Simulation summary

Formula; Symmetry; Case; Functional; Volume [Å³/atom]
SnGeSi4; Cm; +2.4% [100] uniaxial strain; GFN1-xTB (tight binding); 25.9
MnPtAgPb; P4/nmm; -; SevenNet-0 (machine-learned potential); 18.9